First-principles data

AgInTeSe (R3m) by r2SCAN+rVV10 → F_vib(50 K) 17 meV per atom, F_vib(100 K) 8 meV per atom, F_vib(200 K) -24 meV per atom, F_vib(298 K) -68 meV per atom, F_vib(600 K) -247 meV per atom, F_vib(1000 K) -545 meV per atom
Sr5Ga6O14 (P21/c) by r2SCAN → F_vib(50 K) 60 meV per atom, F_vib(100 K) 58 meV per atom, F_vib(200 K) 47 meV per atom, F_vib(298 K) 27 meV per atom, F_vib(600 K) -70 meV per atom, F_vib(1000 K) -254 meV per atom